{"compound": "Si(100)-(2×1) surface with every surface dimer terminated by one Cl per atom", "system": "etch step Cl2(g) → Cl (held as an anion, near the surface but with no covalent bond to it) + Cl (on a further Si and a further Si), with the surface's Si-Si parted (the first reaction of Cl2 near the Si-Si back bond of (*Si)SiCl3; once the site has reacted with 2 Cl2), in-plane supercell area: 1.18 nm2", "method": "rev-vdW-DF2//r2SCAN+rVV10", "remark": "not checked against measurements; includes the strain of a crowded layer", "pre-reaction adsorption energy, negative for a bound state [eV]": -0.17, "reaction energy from the separated reactants to the product [eV]": 0.40}
{"compound": "amorphous SiO2 with 4.1 OH groups per square nanometer", "system": "reaction OH* + EtSH → SEt* + H2O (surface group's replacement), 1.45 nm² simulation cell", "method": "rev-vdW-DF2//r2SCAN+rVV10", "remark": "not checked against measurements; one patch of a glass that a learned potential made", "adsorption energy prior to reaction, negative for binding [eV]": -0.76, "ΔE_rxn from the separated reactants to the separated products [eV]": 0.63, "reaction energy for the lowest-energy site found, between separated reactants and separated products [eV]": 0.32, "E_rxn with the gaseous product still adsorbed, relative to the separated reactants [eV]": 0.23, "product desorption energy [eV]": 0.40}
{"compound": "H-passivated Si(001)-2×1, except at the reaction site, with a single Ge atom in the closest non-bonded top-layer site of the same type", "system": "reaction SiH2Cl2(g) → SiH2Cl* + Cl* (dissociative adsorption) at the two atoms of one dimer (bare Si and bare Si), 2.36 nm² simulation cell", "method": "rev-vdW-DF2//r2SCAN+rVV10", "remark": "not checked against measurements", "adsorption energy prior to reaction, negative for binding [eV]": -0.39, "reaction energy relative to the separated reactants [eV]": -2.17}